Computed values

Q: What does r²SCAN give for double perovskite strontium yttrium ruthenate?
A: The net spin moment is 0.00 μB/atom.